Simulation summary

Mg$_2$AuIn [Pmm2] was studied in PET-OMat-S (machine-learned potential), where its lowest zone-centre optic mode frequency (negative when imaginary) equals 42.80 cm⁻¹.

Within PBE+D3(BJ), AgGaOSe [Pmm2] (at 2 gigapascals) is found to have an atomic volume of 17.6 Å³/atom.

In$_2$AsSb [P4mm] (Pmm2 starting configuration) was studied in PBE+rVV10L, where its E$_f$ equals 0.00 eV/atom.

Fe$_2$PtPd$_3$Ni$_2$ [Pmm2] was studied in SevenNet-l3i5 (machine-learned potential), where its bulk modulus K equals 173 GPa.